Computed values

According to DD-RSH-CAM, Si2N2O (space group Cmc21) has a calculated energy band gap of 8.32 eV. According to WC, KY2NbO6 (space group C2/m) (on the lattice of KLa2NbO6) has a calculated energy band gap of 3.70 eV. At the HSE06 hybrid DFT level, AgCuMgSiTe4 (space group No. 82) shows a calculated energy band gap of 1.51 eV. According to GAM, InGa2P3 (space group No. 119) (at a pressure of 2 GPa) has a calculated energy band gap of 1.68 eV.